Computed values

4H-SiC, Sc_Si-Be_Si, 4H polytype, charge -2, spin 1/2, on the hexagonal site of Si and the quasi-cubic site of Si, about Cs symmetry, nucleus: Si with 4 C at 1.86 to 1.89 Å, 4.5 Å from the atom with the most spin, mean of 2 alike by r2SCAN on HSE06 geometries => ∫(ρ↑ − ρ↓) dV over the atom's Voronoi cell 0.008 electrons
monoclinic HfO2, N_i-Sn_Hf, charge +2, spin 1/2, about C1 symmetry, nucleus: Hf with 7 O at 2.02 to 2.24 Å and 1 N at 2.60 Å, 2.6 Å from the atom with the most spin by PBEsol on HSE06 geometries => ∫(ρ↑ − ρ↓) dV over the atom's Voronoi cell 0.004 electrons